Calculated properties

| formula | case | theory | remark | result |
|---|---|---|---|---|
| SiH2Cl2 on Si-terminated NbSi2(10-12) with 16.3 F atoms per nm² preadsorbed | 1.53 nm² surface supercell | rev-vdW-DF2 | the surface itself rearranges; the layer rearranges into a lower form than its reference; it may split as it lands; may include a further rebuilding of the surface | adsorbate net charge from Bader charge analysis 0.10 e; change in work function due to adsorption -0.27 eV; top harmonic vibrational frequency of the adsorbed species 2228 cm^-1 |
| diamond-cubic Ge | C on a lattice site next to N on a lattice site, N↑ − N↓ equivalent to 1 μB at q = -2 and 0 μB at q = -3 | HSE | it has rearranged away from the named sites; one charge is never the lowest (negative U); depends on the cell's size; such energies were too low in their lab check | vertical transition energy for radiative electron capture, initial charge state -2 0.06 eV; E_opt (vertical), electron photoionization to the conduction band from charge -3 0.26 eV; vertical photoluminescence energy for hole capture at charge -3 0.53 eV; vertical valence-band-to-defect transition energy, initial charge -2 0.74 eV |
| silicon vacancy (V_Si) in the vicinity of the Si(001)-Al2O3 interface | Si side of interface 1 (upper Si(001) face adjoining Al2O3), depth 4.6 Å, site with 4 Si neighbors | TASK | one site in one model; a metastable level in HSE06; the defect moves or rebonds away from this site; a nearby site is lower; a lower state of another sort isn't counted; includes a wider rearrangement of the stack; not converged with the cell's size; the same calculation in HSE06 missed its lab check | -1/-2 CTL with respect to the VBM of Si 0.75 eV |
| the reactant complex of the gas-phase protolysis SiH2I2 + (CH3)2NNH2 → SiHI2NHN(CH3)2 + H2 | singlet | r2SCAN-D4//ωB97X-D3(BJ) | not checked against measurements | enthalpy change from the free reactants at 298 K -28.0 kJ/mol |
| oxygen vacancy with incorporated nitrogen near the interface between amorphous Al2O3 and the amorphous InGaZnO4 beneath it | at a depth of 1.5 Å in amorphous InGaZnO4 from interface 1 | HISS | one site in one model; a nearby site is lower; a lower state of another sort isn't counted; a lower structure may be missing; the passivant doesn't stay bonded at the defect; includes a wider rearrangement of the stack; its depth differs with its charge; not checked against measurements | ΔE_pass relative to N2 molecules, EF at mid-gap of a-InGaZnO4 (negative = exothermic) 0.33 eV; ΔE_pass for NH3 → passivated defect + 3/2 H2, EF at midgap of a-InGaZnO4 (negative = exothermic) 1.56 eV |
| diamond(111), with one H on each top C atom, after replacing 18.3 H per nm² by Cl | reaction H(surface) + HCl(g) → Cl(surface) + H2(g), 0.88 nm² cell | RPBE//r2SCAN+rVV10 | r2SCAN+rVV10 missed its lab check on metals; a rebuilt layer, which a real surface needn't reach | integral reaction energy at this coverage, averaged from zero coverage 2.10 eV; average ΔE of reaction over the coverage range from 13.7 per nm² to the present coverage 0.90 eV |
| OH-terminated α-cristobalite SiO2(101) with 4.9 single Si-OH groups per nm² | band of the symmetric N-C stretch of CH3 bonded to N (3 modes per cell) at the reacting site after the step La-O-H* + Hf(NMe2)4 → La-O-Hf(NMe2)3* + HNMe2 (earlier: LaCp3 binds at O-H and loses Cp as CpH, then H2O replaces the grafted group's Cp with OH, releasing CpH (twice)), 1.6 nm² supercell | r2SCAN+rVV10 | such values missed their lab check in r2SCAN+rVV10; other bonds also changed, which the equation doesn't show; the product may have lower forms | harmonic vibrational frequency (intensity-weighted average) 959 cm^-1; harmonic wavenumber after deuteration (H → D) 833 cm^-1 |
| Zn substituted for one Mo atom 2.3 Å beneath the Mo/Si-terminated tetragonal MoSi2(110) surface | - | rev-vdW-DF2 | this method missed its lab check on pure metals | ΔE_sub (Zn from Zn(s), Mo to Mo(s)) 3.30 eV; segregation energy ΔE_seg referenced to a like site 4.6 Å beneath the surface (negative values favour this site) -0.32 eV |
| non-crystalline In–Ga–Zn oxide with [In]:[Ga]:[Zn] = 1:1:2 | Zn atom (neighbours O at 1.85, 1.97 and 2.10 Å; H at 1.67 Å; nearest metal In at 3.03 Å; 1.67 Å from the defect) at an O vacancy holding one H (charge +1; as H on metal; the missing O was bonded to 2 In and 2 Zn; nearest metals Zn at 1.7 Å, In at 2.2 Å, In at 2.5 Å, Zn at 2.7 Å and Ga at 3.2 Å) | LAK on r2SCAN geometries | such values missed their lab check; a learned potential made the glass | ⁶⁷Zn quadrupolar coupling constant C_Q -25.1 MHz; asymmetry parameter of the nuclear quadrupole interaction 0.89 |
| AlN(10-10), with one OH on each top Al and one H on each top N | Al atom (bonded to 2 C and Cl, and to O of the surface) of intact adsorbed AlMe2Cl, coverage 1.08 per nm² | r2SCAN ΔSCF on r2SCAN+rVV10 geometries | not checked against measurements; the surface is metastable, as it has a lower form | Al 2p3/2 core-level shift (CLS) referenced to Al coordinated by 2 C and Cl in the free AlMe2Cl molecule -2.51 eV; initial-state Al 2p3/2 CLS vs. Al bonded to 2 C and Cl in gas-phase AlMe2Cl -1.41 eV; final-state part of the Al 2p3/2 binding-energy shift vs. Al bonded to 2 C and Cl in gas-phase AlMe2Cl -1.10 eV |
| Si-O bond breaking in silicon oxynitride (modeled by the cluster Si(NH2)2(OH)-OSiH3) by H2O with assistance from NH3 in aqueous solution | explicit solvation by 3 further H2O, 1 mol dm⁻³ etchant, by an associative mechanism | PBE0-D3(BJ)/SMD//B3LYP-D4 | this method missed its lab check | free energy of the product complex with respect to the isolated reactants at 25 °C 22.3 kJ/mol |
| In-terminated InP(001) capped with Al2O3 | added P atom (bonded to 3 O at 1.50 to 1.60 Å and 1 P at 2.16 Å; 0.4 Å into the InP from the interface) at P on In's site (charge +2; 0.4 Å into the InP from the interface) in a stack | PBEsol ΔSCF on HSE06 geometries | atoms' shifts narrowly missed their lab check; one small model of the interface; includes a wider rearrangement of the stack; atoms move off their sites | P 2p binding energy minus its average over interior sites of the InP without the defect 4.60 eV; initial-state term of the P 2p XPS chemical shift, measured from the mean peak position within the InP layer of the defect-free model 3.28 eV; contribution of final-state effects to the phosphorus 2p XPS peak shift from the mean position inside the InP without the defect 1.32 eV |
| the reaction CH2CHCH* + O* → CH2CHC* + OH* on Pt(111) | - | RPBE//rev-vdW-DF2 | - | ΔE‡ from the separately adsorbed reactants 1.40 eV |
| solid Mo(C11H19N2)2(NtBu)Cl2 (C11H19N2 has SMILES CC(C)(C)c1cc(C(C)(C)C)[n-]n1) | ordered representation of a disordered molecular crystal, in space group P21/c, primitive cell containing 4 formula units | r2SCAN+rVV10//rev-vdW-DF2 | the same calculation in rev-vdW-DF2 missed its lab check on differences between like compounds | static sublimation energy without vibrational contributions 173.2 kJ/mol; sublimation enthalpy at 298 K from the static energy with a −2RT correction 168.2 kJ/mol |
| pristine tungsten (110) substrate | surface W atom (bonded to H and 10 W, and to 2 C of the adsorbate; 0.1 Å above the adsorbate-free surface's top heavy atom) beside intact adsorbed tricarbonyl(1,3-cyclohexadiene)ruthenium, areal coverage of 0.88 per square nanometer | PBEsol ΔSCF on r2SCAN+rVV10 geometries | its lab check passed, but had no case like this; partly dissociated, with a bond stretched by over 18% | binding energy of the W 4f7/2 photoemission line (zero at the Fermi level, calibrated using one measured line) 31.38 eV; tungsten 4f7/2 core-electron binding energy shift (ΔCEBE) from the same level in the substrate -0.01 eV |
| corner-site Si(OH)-Si bond of a Si10 cluster model of H-terminated Si(111), oxidized in water by a H2O2 + HCl mixture | single-step oxidation, alternative to the lowest path found, 3 added explicit waters, 1 M preassembled etchant | LC-ωPBE-D3(BJ)/SMD//B3LYP-D4 | this method missed its lab check | largest free energy barrier at 25 °C measured from the reactants or any preceding minimum 162.3 kJ/mol |